Experimentally, Mg0.2Zn0.8O (alloy, wurtzite, P63mc) has an optical gap of 3.75 eV (film, 300 K, nominal composition, Mg fraction 0.1725 by EDX, Tauc plot of absorption). At the DFT (LDA) level, an ordered Mg0.2Zn0.8O(010) slab (space group Immm, No. 71) (slab thickness = 4.3 Å) shows a calculated band gap of 1.11 eV.
At the MS-PBEl level, a substitutional Hf impurity at the Ti site in Al2CuPtTi2 (space group P-6m2, No. 187) (substitution level 1/16) (remark: doubtful: it includes the strain energy of another functional's geometry) shows an energy of substitution of -0.02 eV.
At the DFT-r2SCAN level, a substitutional Mg impurity at the Zn site in Sn2Zn (space group I4/mcm, No. 140) (substitution level 1/8) shows an energy of substitution of -0.38 eV.
According to DFT-r2SCAN, an ordered ScTe0.5S0.5(11-20) slab (space group R3m, No. 160) (slab thickness = 5.6 Å) has a mean density of states in a window of roughly ±0.2 eV centred on EF of 0.641 states/eV per atom.
According to DFT-r2SCAN, CrMoAs2P2 (space group Cm, No. 8) has a mean density of states in a window of roughly ±0.4 eV centred on EF of 0.351 states/eV per atom and a formation energy referenced to the Cm phases of MoCrAs4 and MoCrP4 of 16.20 meV atom⁻¹.
At the r²SCAN+SOC level, a NiZr2P2(10-10) slab (space group P63/mmc, No. 194) (slab thickness = 6.5 Å) shows a calculated band gap of 0.00 eV.
At the DFT-r2SCAN level, a substitutional Al impurity at the In site (site 1 of 2) in InAg2 (space group P-62m, No. 189) (substitution level 1/9) shows a lattice constant a of 8.078 angstrom, a c-axis length of 2.984 angstrom, an average distance from the dopant site to its 11 nearest neighbors of 2.842 angstrom and a relative change in mean atomic volume of -1.472 %.
At the DFT-HSE06 level, the (0001) surface of MgNiO3 (space group R-3) (13.5 Å film) shows a calculated band gap of 2.79 eV.
According to MACE-MPA-0+D3(BJ) (machine-learned potential), ordered H2Al0.5In0.5Cl5 (space group P1, No. 1) has a formation energy per atom of -1.08 eV atom⁻¹.
At the rev-vdW-DF2 level, a Sn4Pd(100) slab (space group P4/nbm, No. 125) (slab thickness = 12.9 Å) shows a mean density of states in a window of roughly ±0.2 eV centred on EF of 0.527 states/eV per atom.
At the DFT-r2SCAN level, CaK8Se9 (space group P1, No. 1) (closely spaced impurity pair) shows a minimum distance between the two calcium atoms of 4.006 angstrom.
At the r²SCAN+rVV10 level, a neutral F vacancy defect (5-fold site) in TlFr4F5 (space group I4, No. 79) (cell size N_atoms = 40) shows a net μ_spin per cell of 1 μ_B and a highest spin moment of any atom of 0.181 μ_B.
At the DFT-r2SCAN level, the (110) surface of Fe3PtNi2 (space group P4/mmm) (3.6 Å film) shows a surface energy γ of 2.31 J/m².
According to r²SCAN+SOC, AgNi2Ti2 (space group P4/mbm, No. 127) has a mean density of states in a window of roughly ±0.4 eV centred on EF of 0.747 states/eV per atom.
At the HSEsol level, the (001) surface of CuGaOS (space group P21/c) (14.7 Å film) shows an ionization potential (IP) of 5.68 eV.
According to MACE-MPA-0+D3(BJ) (machine-learned potential), a substitutional Cd impurity at the In site (next to 4 P) in In3AgP2Se2 (space group P-4m2, No. 115) (substitution level 1/12) has an energy of substitution of 0.41 eV.